First-principles data

- amorphous In-Ga-Zn-O (In:Ga:Zn = 1:1:2), O atom (bonded to 2 In and 2 Zn; 3.17 Å from the defect) at an O vacancy holding two H (charge 0; as two H on metals; the missing O was bonded to 1 In, 1 Ga and 2 Zn; nearest metals In at 1.9 Å, Zn at 2.4 Å, Zn at 2.4 Å, Ga at 2.7 Å and Zn at 3.4 Å): r²SCAN (remark: such values missed their lab check; a learned potential made the glass; includes a lasting rearrangement of the glass) ¹⁷O NMR quadrupolar coupling parameter C_Q -2.93 MHz, EFG tensor asymmetry 0.60